crystal	space group	functional	result
CaAgZn4	F-43m, No. 216	r²SCAN	unscreened plasma energy of the conduction electrons 4.76 eV; energy of the lowest plasmon mode 11.50 eV; plasmonic figure of merit −ε′/ε″ at 633 nm 0.57; total solar absorptance of an opaque surface 30 %; visible light transmittance of a 10 nm film 18 %; mean imaginary dielectric constant ε₂ due to interband transitions at wavelengths of 800 to 2500 nm 52
Dy2Ti3Si4	P4_12_12, No. 92	r²SCAN	unscreened plasma energy of the conduction electrons 1.72 eV; lowest unscreened intraband plasma energy over electric-field directions 1.31 eV; energy of the lowest plasmon mode 17.07 eV; total solar absorptance of an opaque surface 50 %; visible light transmittance of a 10 nm film 27 %; width of the photon-energy range with hyperbolic dispersion 0.00 eV
Zr4Zn3	I4/mmm	r²SCAN	unscreened plasma energy of the conduction electrons 3.60 eV; lowest unscreened intraband plasma energy over electric-field directions 2.70 eV; energy of the lowest plasmon mode 15.09 eV; total solar absorptance of an opaque surface 41 %; visible light transmittance of a 10 nm film 20 %; width of the photon-energy range with hyperbolic dispersion 0.00 eV
Ba2Zn3Sn	Fmmm	r²SCAN	unscreened plasma energy of the conduction electrons 2.42 eV; lowest unscreened intraband plasma energy over electric-field directions 1.72 eV; energy of the lowest plasmon mode 9.73 eV; plasmonic figure of merit −ε′/ε″ at 633 nm 0.49; total solar absorptance of an opaque surface 48 %; visible light transmittance of a 10 nm film 49 %
Sc2Rh3Si5	Ibam	r²SCAN	unscreened plasma energy of the conduction electrons 2.73 eV; lowest unscreened intraband plasma energy over electric-field directions 2.39 eV; energy of the lowest plasmon mode 19.11 eV; total solar absorptance of an opaque surface 48 %; visible light transmittance of a 10 nm film 30 %; width of the photon-energy range with hyperbolic dispersion 0.00 eV
Cu5Al	Amm2	r²SCAN	unscreened plasma energy of the conduction electrons 6.87 eV; lowest unscreened intraband plasma energy over electric-field directions 5.87 eV; energy of the lowest plasmon mode 13.54 eV; plasmonic figure of merit −ε′/ε″ at 633 nm 1.4; total solar absorptance of an opaque surface 23 %; visible light transmittance of a 10 nm film 31 %
Sr2Pd3InSb4	P-4m2, No. 115	r²SCAN+rVV10	unscreened plasma energy of the conduction electrons 3.27 eV; lowest unscreened intraband plasma energy over electric-field directions 2.11 eV; energy of the lowest plasmon mode 12.79 eV; total solar absorptance of an opaque surface 50 %; visible light transmittance of a 10 nm film 36 %; width of the photon-energy range with hyperbolic dispersion 0.00 eV
La3Os	Pnma, No. 62	r²SCAN	unscreened plasma energy of the conduction electrons 1.76 eV; lowest unscreened intraband plasma energy over electric-field directions 1.67 eV; energy of the lowest plasmon mode 10.24 eV; plasmonic figure of merit −ε′/ε″ at 633 nm 0.09; total solar absorptance of an opaque surface 40 %; visible light transmittance of a 10 nm film 23 %